Calculated properties

compound & system & functional & bond order (Wiberg) between Ti and the ligand phosphoryl O & minimum Ti–OH Wiberg bond order & maximum Ti–OH Wiberg bond index & minimum titanium–water Wiberg bond index & highest Wiberg bond index (WBI) between Ti and a coordinated water molecule \\
\hline
[Ti(C2H8O7P2)(OH)2(H2O)2]²⁺ in aqueous solution & octahedral, singlet, ligand bound by 2 phosphoryl O, protonated at alcohol O and phosphoryl O ×4; ligand, in any protonation state: 1-hydroxyethane-1,1-diphosphonate & ωB97M-V/SMD//B3LYP-D4 with no outer waters & 0.37 & 1.16 & 1.17 & 0.38 & 0.40 \\